| compound | space group | functional | magnetization M [μB per atom] |
|---|---|---|---|
| Hf3SnO8 | P1 | r2SCAN+rVV10 | 0.00 |
| hexagonal NaBa$_3$O | P6$_3$/mmc | DFT (r2SCAN) | 0.00 |